Simulation summary

orthorhombic Mn₂N in Cmcm by r2SCAN meta-GGA -> net spin moment 0.00 μ_B/atom
Ba2MgCu2 in R-3m by r2SCAN+rVV10 -> net spin moment 0.00 μ_B/atom
Li2NiAlO4 in P2/m by r2SCAN+U -> net spin moment 0.00 μ_B/atom
rhombohedral NaNpS₂ in R3̄m by r2SCAN meta-GGA -> net spin moment 1.00 μ_B/atom
monoclinic ordered K₁.₅Na₀.₅F₃ in C2/c by r2SCAN meta-GGA -> net spin moment 0.00 μ_B/atom
monoclinic BaRuV₂O₈ in C2/m by r2SCAN meta-GGA -> net spin moment 0.17 μ_B/atom
monoclinic Rb₂CrF₈ in C2/m by r2SCAN meta-GGA -> net spin moment 0.00 μ_B/atom
tetragonal ordered Ba₂As₀.₅P₀.₅ in P4/mmm by r2SCAN+rVV10 -> net spin moment 0.01 μ_B/atom
orthorhombic Ba₆TeS₄ in Cmcm by r2SCAN+rVV10 -> net spin moment 0.00 μ_B/atom
orthorhombic Ca₅Ge₂Sb₂ in Cmce by r2SCAN+rVV10 -> net spin moment 0.00 μ_B/atom
triclinic EuCoF₆ in P1̄ by r2SCAN+U -> net spin moment 0.00 μ_B/atom
rhombohedral Li₃Pt₃O₈ in R3̄m by r2SCAN meta-GGA -> net spin moment 0.00 μ_B/atom
triclinic VOIBr₂ in P1̄ by r2SCAN+rVV10 -> net spin moment 0.00 μ_B/atom
monoclinic K₈I₃Br₄ in C2/m by r2SCAN+rVV10 -> net spin moment 0.00 μ_B/atom
monoclinic NaLi₂HgF₈ in P2/m by r2SCAN meta-GGA -> net spin moment 0.00 μ_B/atom
monoclinic Sr₄RhSn in C2/c by r2SCAN meta-GGA -> net spin moment 0.00 μ_B/atom